Calculated properties

At the r2SCAN+rVV10 level, the reaction H* + H* → H2(g) (recombinative desorption) at two bonded surface atoms (Ga-H and Sb-H) on otherwise clean GaSb(110) (1.58 nm² cell) shows a H-H distance at the transition state (a bond that the reaction forms) of 1.21 Å, a Ga-H distance at the transition state (a bond that the reaction breaks) of 1.66 Å, a Sb-H distance at the transition state (a bond that the reaction breaks) of 2.01 Å and a lower bound on the transition state's imaginary frequency of 1068 cm-1.